{"compound": "Ni4Sb", "space_group": "I4/m", "method": "r2SCAN", "number of 3d electrons per nickel atom in filled states": 8.9, "Ni 3d-band center vs. E_F (occupied states) [eV]": -1.86, "number of 5s electrons per antimony atom in filled states": 1.5, "Sb 5s-band center vs. E_F (occupied states) [eV]": -11.24, "number of 5p electrons per antimony atom in filled states": 3.6, "Sb 5p-band center vs. E_F (occupied states) [eV]": -5.38}